| Compound | Symmetry | Functional | Remark | ΔH_mix relative to Ta2NbVO10 (Pm) and Sb2NbVO10 (Pm) [meV atom⁻¹] |
|---|---|---|---|---|
| monoclinic TaSbNbVO10 | Pm | PBE0 | doubtful: it includes the strain energy of another functional's geometry | 3.451 |